crystal & case & functional & remark & log10 of the first-order rate constant for reaction of the adsorbed species, in s⁻¹, at 250 °C \\
\hline
amorphous Al2O3 with 7.2 OH/nm² & reaction SiH2Cl2 → SiH2Cl* + Cl*, surface cell area 1.11 nm², p = 10 Pa & transition-state theory on rev-vdW-DF2//r2SCAN+rVV10 & this method missed its lab check on sticking probabilities; includes a surface proton's move; one patch of a glass that a learned potential made; other bonds change too; the slab has a lower form; with estimated vibrations & 7.8 \\